First-principles data

amorphous Al2O3 with a surface OH density of 7.2 nm⁻², surface Al atom (bonded to 5 O, and to N of the adsorbate; 1.9 Å below the adsorbate-free surface's top heavy atom) beside intact adsorbed NH3, adsorption density 0.90 nm⁻²; PBEsol ΔSCF on r2SCAN+rVV10 geometries (remark: one small patch, and a learned potential made the glass; the surface is metastable, as it has a lower form); XPS chemical shift of Al 2p3/2 from the substrate component: 0.62 eV